Relaxed structures from a DFT study of SiF4 adsorbed on amorphous HfO2 with 6.7 F per nm²

They can include metastable forms and reference structures, such as a clean host or a free molecule. Learned potentials proposed many of the starting structures, and made any amorphous part.

A slab (F12H6Hf28O55Si), relaxed in r2SCAN+rVV10 with the first 49 atoms held:
102
Lattice="11.0452 0 0 -0.3012 10.8186 0 0 0 30" pbc="T T F"
H 3.936 6.808 5
O 4.146 7.473 5.655
H 0.503 1.544 6.021
H 2.618 3.776 6.006
O 1.034 0.885 6.479
O 1.971 3.436 6.627
H 6.892 8.544 6.691
O 1.544 9.102 6.869
O 9.528 8.735 7.066
Hf 3.057 7.979 7.209
H 4.377 10.627 7.22
O 2.018 6.307 7.3
O 4.565 9.685 7.311
O 6.901 8.257 7.61
Hf -0.088 9.996 7.559
O 10.165 4.413 7.75
Hf 2.333 1.742 7.914
O 4.261 1.958 7.916
Hf 1.026 4.792 7.981
H 6.879 6.044 7.958
O 9.872 0.572 8.287
O 6.962 5.309 8.578
O 7.571 2.533 8.751
Hf 8.725 8.243 8.782
O 1.72 0.124 8.932
Hf 5.617 9.168 9.042
O 1.548 3.061 9.13
Hf 8.717 4.309 9.109
O 3.958 7.954 9.117
Hf 5.618 2.347 9.356
O 9.403 6.454 9.389
O 10.53 9.066 9.431
O 5.564 0.263 9.567
Hf 8.797 1.012 9.78
O 7.66 9.826 9.836
O 0.983 5.385 9.872
O 5.046 4.194 9.951
O 6.887 7.56 9.973
O 9.74 2.813 10.215
Hf 6.206 5.764 10.69
O 1.466 8.172 10.661
Hf 0.733 10.249 10.7
Hf -0.152 6.857 10.828
Hf 0.517 3.438 10.92
O 7.726 4.499 10.956
O 4.279 2.079 11.061
O 6.846 1.814 11.203
Hf 3.387 7.977 11.179
O 5.192 9.052 11.168
O 9.948 0.179 11.255
O 0.982 1.484 11.328
O 4.184 6.153 11.361
Hf 5.186 0.337 11.636
O 10.315 5.072 11.623
O 2.788 10.201 11.562
Hf 7.364 8.707 11.74
Hf 4.044 3.959 11.81
O 9.393 8.124 11.802
O 2.067 4.094 12.178
O 6.871 6.83 12.369
O 6.706 10.467 12.528
Hf 7.394 3.189 12.607
O 5.782 4.421 12.652
O 0.409 9.865 12.733
Hf 10.733 1.05 12.98
O 0.395 6.905 13.041
O -0.046 3.123 13.173
O 8.8 1.785 13.316
O 2.879 8.103 13.262
O 4.476 0.181 13.524
O 3.828 2.766 13.549
Hf 10.308 5.126 13.605
Hf 10.024 8.608 13.73
Hf 2.291 10.15 13.683
O 8.319 4.7 13.758
O 7.859 8.646 13.888
O 1.546 1.181 13.985
O 6.432 1.955 14.004
Hf 1.919 3.251 14.103
Hf 7.778 0.271 14.192
Hf 7.487 6.554 14.226
O 9.484 10.52 14.313
O 3.292 5.208 14.462
Hf 1.908 6.774 14.552
O 9.453 6.798 14.572
F 5.52 7.113 14.727
O 0.853 4.912 14.799
Hf 4.654 1.635 14.943
O 1.056 8.878 14.981
F 3.407 0.023 15.607
F 6.39 0.202 15.714
F 2.882 2.611 15.848
F 5.214 3.536 15.82
Hf 4.674 5.535 15.825
F 6.797 5.552 15.927
F 3.37 7.193 16.004
F 0.792 7.026 16.301
F 10.02 8.604 16.526
Si 0.551 8.922 16.576
F 0.427 10.512 16.723
F 4.238 5.346 17.647
F 1.38 8.662 17.887
